Simulation summary

1. MgTe [#166]: HSE06+D3(BJ) electron effective mass m* 0.36 m_e